Calculated properties

Within r2SCAN+D3(BJ)-ATM, a neutral Ge vacancy (V(Ge)) (site 1 of 3) in BaSi2-type SrGe2 (cell size N_atoms = 24) is found to have a calculated energy gap between occupied and unoccupied states of 0.117 eV.
ThP2S6 [P42/m] was studied in HISS, where its calculated bandgap energy equals 3.9 eV.